DFT results

| Formula | Symmetry | Theory | B_0 [GPa] |
|---|---|---|---|
| Co7Ni2 | P-31m, No. 162 | r2SCAN | 217 |
| Sc2Os5B4 | Pbam | r2SCAN | 295 |
| Li2AgIn | F-43m, No. 216 | r2SCAN | 49 |
| Ca3MgSi2O8 | Pmc21, No. 26 | r2SCAN+U | 103 |
| Ti3CAs | Cmcm, No. 63 | r2SCAN | 173 |
| Ca5Si3 | I4/mcm, No. 140 | r2SCAN | 43 |
| Hf2MoPd | P4/mmm | r2SCAN | 164 |
| RhPt3Sb8 | P2/m | r2SCAN+rVV10 | 118 |
| La2Bi4O9 | C2, No. 5 | r2SCAN | 78 |
| Co3Pd4 | R-3m, No. 166 | PBEsol | 214 |
| Gd3Pd4 | R-3, No. 148 | r2SCAN | 96 |
| Au2ZnAl2 | Pmmn | r2SCAN | 117 |
| Sn(SO4)2 | C2/c, No. 15 | r2SCAN+rVV10 | 17 |
| Ca2BN2F | Pnma | r2SCAN | 84 |
| Rb3MnO3 | P21/c, No. 14 | r2SCAN | 39 |
| Bi2MnScO6 | C2/c, No. 15 | r2SCAN+U | 96 |